PBEsol predicts that tetragonal Zr4TiGa (space group P4/mmm, tetragonal) (remark: without LO-TO splitting) has a highest optical phonon frequency at Γ of 226 cm^-1.